According to r²SCAN, Mg5Rh6Bi (space group C2/m) has a cell parameter a of 4.433 Å, a b-axis length of 13.26 Å and a lattice constant c of 6.254 Å. At the r²SCAN level, Hf4N4Ta (space group I4/m, No. 87) shows a cell parameter a of 7.023 Å, a lattice constant c of 4.561 Å, a crystallographic density Dx of 14.04 g cm⁻³, an avg. NN distance rNN of 2.216 Å and a shortest nearest-neighbor distance of 2.215 Å. According to r²SCAN, AuAg2 (space group I4/mmm) has a cell parameter a of 2.883 Å and a lattice constant c of 12.50 Å. At the r²SCAN level, AgIn8 (space group I4/mmm) shows a cell parameter a of 9.919 Å, a lattice constant c of 4.556 Å, a crystallographic density Dx of 7.606 g cm⁻³, an avg. NN distance rNN of 3.200 Å and a shortest nearest-neighbor distance of 3.169 Å. At the r²SCAN level, Hf2ZrCr2N5 (space group R-3m) shows a cell parameter a of 3.135 Å and a lattice constant c of 37.76 Å. At the r²SCAN level, Li substituting for Pt in L11 PtCu (space group R-3m) (1 in 16) shows a cell parameter a of 2.716 Å, a lattice constant c of 12.69 Å, an average distance from the impurity site to the 12 nearest atoms of 2.647 Å and a per-atom volume change ΔV/V0 of -0.787 %. At the r²SCAN level, vanadium substituting for platinum (site 1 of 2) in a sheet of Pt2Se8SnTi (1 in every 6 substituted) shows a cell parameter a of 3.703 Å, a b-axis length of 12.58 Å, a thickness d from the bottommost to the topmost atom of 3.204 Å, an average distance from the impurity site to the 6 nearest atoms of 2.521 Å and a relative change in area per atom of -0.072 %. At the r²SCAN level, titanium substituting for vanadium (site 5 of 5) in O12V5 (space group P1, No. 1) (x_Ti = 10%) shows a cell parameter a of 4.862 Å, a b-axis length of 5.239 Å, a lattice constant c of 7.437 Å, an average distance from the impurity site to the 2 nearest atoms of 1.798 Å and a per-atom volume change ΔV/V0 of 1.024 %. At the r2SCAN+D3(BJ) level, arsenic substituting for sulfur (site 6 of 8) in S8Ta2VW (space group P3m1, No. 156) (1 in every 24 substituted) shows a cell parameter a of 3.262 Å, a lattice constant c of 24.38 Å, an average distance from the impurity site to the 3 nearest atoms of 2.543 Å and a per-atom volume change ΔV/V0 of 0.453 %. According to HSE, a nanosheet of F2OPt has a cell parameter a of 4.906 Å, a b-axis length of 4.955 Å and a thickness d from the bottommost to the topmost atom of 5.699 Å. At the r²SCAN level, vanadium substituting for cadmium in rock-salt CdS (x_V = 3.7%) shows a cell parameter a of 5.443 Å, an average distance from the impurity site to the 6 nearest atoms of 2.603 Å and a per-atom volume change ΔV/V0 of -0.591 %. At the GGA-PBEsol level, CoFeSi (space group P-3m1, No. 164) shows a cell parameter a of 3.899 Å, a lattice constant c of 4.807 Å, a crystallographic density Dx of 7.498 g cm⁻³, an avg. NN distance rNN of 2.367 Å, an average nearest-neighbor distance around Fe (CN = 8) of 2.410 Å and an average nearest-neighbor distance around Co (CN = 8) of 2.385 Å. At the r²SCAN level, Cd3HgTe4 (space group Pmm2, No. 25) shows a cell parameter a of 4.641 Å, a b-axis length of 9.277 Å and a lattice constant c of 6.559 Å. According to r²SCAN, lutetium substituting for scandium (8-fold site) in Ge3Sc5 (space group P6_3/mcm, No. 193) (1 in every 20 substituted) has a cell parameter a of 7.957 Å, a lattice constant c of 5.936 Å, an average distance from the impurity site to the 8 nearest atoms of 2.922 Å and a per-atom volume change ΔV/V0 of 0.811 %. At the r2SCAN+D3(BJ) level, Al substituting for Sn (next to 4 S and 2 Se) in Hf2Sn2S7Se (space group Pm) (1 in 4) shows a cell parameter a of 6.372 Å, a b-axis length of 3.595 Å, a lattice constant c of 11.98 Å, an average distance from the impurity site to the 6 nearest atoms of 2.498 Å and a per-atom volume change ΔV/V0 of -2.409 %. At the r²SCAN level, arsenic substituting for antimony in PtSbSe (space group P3m1, No. 156) (1 in every 9 substituted) shows a cell parameter a of 3.901 Å, a lattice constant c of 4.984 Å, an average distance from the impurity site to the 3 nearest atoms of 2.471 Å and a per-atom volume change ΔV/V0 of -0.763 %. At the r²SCAN level, LaY5N6 (space group C2/m) shows a cell parameter a of 6.088 Å, a b-axis length of 10.55 Å and a lattice constant c of 6.080 Å. According to HSE, HgPb2S3 (space group C2/m, No. 12) has a cell parameter a of 12.49 Å, a b-axis length of 6.051 Å, a lattice constant c of 4.247 Å, a crystallographic density Dx of 7.570 g cm⁻³, an avg. NN distance rNN of 2.578 Å and a cell angle beta (conventional cell) of 103.6 degrees. According to r²SCAN, Si substituting for Al in Pt2CuAl (space group P4/mmm) (12.5% Si) has a cell parameter a of 3.962 Å, a lattice constant c of 3.496 Å, an average distance from the impurity site to the 12 nearest atoms of 2.682 Å and a per-atom volume change ΔV/V0 of -0.197 %. According to r²SCAN, Al12NbTiW2 (space group Pmmm, No. 47) has a cell parameter a of 3.805 Å, a b-axis length of 7.621 Å and a lattice constant c of 8.396 Å. According to GGA-PBEsol, AlRuU (space group P-62m, No. 189) has a cell parameter a of 6.638 Å and a lattice constant c of 4.148 Å. When AlRuU (P-62m) is measured, a = 6.92 Å. According to r²SCAN, Al2KNaSi2 (space group P4mm, No. 99) has a cell parameter a of 4.166 Å and a lattice constant c of 8.065 Å. According to GGA-PBEsol, Gd2SCl4 (space group C2/c) has a cell parameter a of 14.88 Å, a b-axis length of 6.294 Å, a lattice constant c of 6.900 Å, a crystallographic density Dx of 5.066 g cm⁻³, an avg. NN distance rNN of 2.722 Å and a cell angle beta (conventional cell) of 97.86 degrees. According to r²SCAN, strontium substituting for ruthenium in pyrite-type O2Ru (1 in every 8 substituted) has a cell parameter a of 4.950 Å, an average distance from the impurity site to the 6 nearest atoms of 2.356 Å and a per-atom volume change ΔV/V0 of 7.027 %. According to r²SCAN, Bi2LaLi2Na (space group C2/m, No. 12) has a cell parameter a of 8.347 Å, a b-axis length of 4.819 Å and a lattice constant c of 7.759 Å. At the HSE level, CKN6O2 (space group P-1, No. 2) shows a cell parameter a of 5.138 Å, a b-axis length of 7.002 Å and a lattice constant c of 8.626 Å. According to r²SCAN, PdSi4WZr2 (space group Pm, No. 6) has a cell parameter a of 5.401 Å, a b-axis length of 3.689 Å, a lattice constant c of 6.456 Å, a crystallographic density Dx of 7.618 g cm⁻³, an avg. NN distance rNN of 2.552 Å and an average nearest-neighbor distance around W (CN = 7) of 2.603 Å. According to r²SCAN, As2AuCs5 (space group R-3m, No. 166) has a cell parameter a of 6.249 Å and a lattice constant c of 28.55 Å. According to r²SCAN, GeTiV (space group I4/mmm, No. 139) has a cell parameter a of 3.593 Å, a lattice constant c of 13.91 Å, a crystallographic density Dx of 6.338 g cm⁻³, an avg. NN distance rNN of 2.581 Å and a shortest nearest-neighbor distance of 2.541 Å. At the HSE level, a nanosheet of Se4Te2Zr3 shows a cell parameter a of 3.866 Å, a b-axis length of 20.02 Å and a thickness d from the bottommost to the topmost atom of 3.740 Å. At the r²SCAN level, GaHfMgRh (space group F-43m, No. 216) shows a cell parameter a of 6.433 Å, a crystallographic density Dx of 9.367 g cm⁻³, an avg. NN distance rNN of 2.786 Å and an average nearest-neighbor distance around Hf (CN = 8) of 2.786 Å. According to r²SCAN, gallium substituting for silicon in SiSn3Zr5 (space group P6_3/mcm, No. 193) (1 in every 4 substituted) has a cell parameter a of 8.677 Å, a lattice constant c of 5.887 Å, an average distance from the impurity site to the 8 nearest atoms of 2.773 Å and a per-atom volume change ΔV/V0 of 0.203 %.